Simulation summary

formula & case & method & remark & result \\
\hline
HBr-mediated Al–P bond scission in the AlP model cluster AlCl₂(H₂O)-PH₂ in water & 3 further explicit waters, etchant at 1 mol/L, its parts already together, a path on which the metal first binds the new group & ωB97M-V/C-PCM//B3LYP-D4 & this method missed its lab check; the metal has fewer neighbors than in many solids, so may react far more easily than its film; the metal may hold too few waters; ωB97M-V's barriers on metals are below measured ones & ΔG‡(25 °C, largest rise from reactants or any earlier minimum) 46.0 kJ/mol; log10 of the reaction rate per bond in 1/s from the Eyring equation at 25 °C with the preassociated etchant complex at 1 M 4.7 \\
aqueous cleavage of the Si-N bond of Si(OSi(OH)3)(OH)2-NHSiH3 (a cluster model of nitride with silica on it) by HO2⁻ (keeping its O-O bond) & microsolvated by 3 extra waters, 1 mol/L etchant, associative route, not the most favorable path found & PBE0-D3(BJ)/SMD//B3LYP-D4 & this method missed its lab check; ωB97M-V's Si-N barriers are far below those from measured etch rates & ΔG‡(25 °C, largest rise from reactants or any earlier minimum) 56.1 kJ/mol \\
wet-etch reaction in which liquid water breaks the Ge-Ge bond of germanium modeled as a GeH$_{2}$(GeH$_{3}$)-GeH$_{3}$ cluster & 4 additional explicit water molecules, pure water, direct pathway without an adduct & LC-ωPBE-D3(BJ)/SMD//B3LYP-D4 & this method missed its lab check; ωB97M-V's barriers for Ge and SiGe are far above those from measured etch rates & ΔG‡(25 °C, largest rise from reactants or any earlier minimum) 181.0 kJ/mol; log10 of the per-bond transition state theory rate in s⁻¹ at 25 °C in pure H2O -18.9 \\
NH$_{3}$-promoted aqueous hydrolysis of the Si-Si bond of Si(SiH$_{3}$)$_{3}$-SiH$_{3}$ (Si cluster model) & explicit solvation by 3 further H2O, 1 mol dm⁻³ etchant, by an associative mechanism & ωB97M-V/SMD//B3LYP-D4 & this method missed its lab check & ΔG‡(25 °C, largest rise from reactants or any earlier minimum) 110.5 kJ/mol; base-10 logarithm of the per-bond Eyring rate in s⁻¹ at 25 °C and an etchant concentration of 1 mol L⁻¹ -6.6; log10 of the bimolecular Eyring rate constant per bond (L mol⁻¹ s⁻¹, 25 °C, dilute limit) -6.6 \\
cleavage of the Si–H bond in Si(SiH$_{3}$)F$_{2}$-H (Si cluster model) by aqueous NH$_{2}$O⁻ & microsolvated by 3 extra waters, 1 mol/L etchant, associative route, not the most favorable path found & ωB97M-V/C-PCM//B3LYP-D4 & this method missed its lab check; rough, as a constrained structure stands in for a saddle & ΔG‡(25 °C, largest rise from reactants or any earlier minimum) 61.2 kJ/mol \\
the aqueous cleavage of the B-N bond of B(NH2)2-NHB(NH2)2 (a cluster model of boron nitride) by F⁻ & 3 further explicit waters, etchant at 1 mol/L, associative path & r²SCAN-D4/SMD//B3LYP-D4 & this method missed its lab check & ΔG‡(25 °C, largest rise from reactants or any earlier minimum) 110.0 kJ/mol; base-10 logarithm of the per-bond Eyring rate in s⁻¹ at 25 °C and an etchant concentration of 1 mol L⁻¹ -6.5 \\
the aqueous cleavage of the Ge-Ge bond of GeH2(GeH3)-GeH3 (a cluster model of germanium) by F⁻ & 6 further explicit waters, etchant at 1 mol/L, direct path with no adduct & ωB97M-V/SMD//B3LYP-D4 & this method missed its lab check; ωB97M-V's barriers for Ge and SiGe are far above those from measured etch rates & ΔG‡(25 °C, largest rise from reactants or any earlier minimum) 145.6 kJ/mol; base-10 logarithm of the per-bond Eyring rate in s⁻¹ at 25 °C and an etchant concentration of 1 mol L⁻¹ -12.7; log10 of the bimolecular Eyring rate constant per bond (L mol⁻¹ s⁻¹, 25 °C, dilute limit) -12.7 \\
Si(NHSiH$_{3}$)(NH$_{2}$)$_{2}$-NHSiH$_{3}$ + HO$_{2}$⁻ (O-O intact) in aqueous solution, Si-N bond cleavage (silicon nitride cluster model) & microsolvated by 3 extra waters, 1 mol/L etchant, associative route, not the most favorable path found & r²SCAN-D4/SMD//B3LYP-D4 & this method missed its lab check; ωB97M-V's Si-N barriers are far below those from measured etch rates & ΔG‡(25 °C, largest rise from reactants or any earlier minimum) 51.3 kJ/mol \\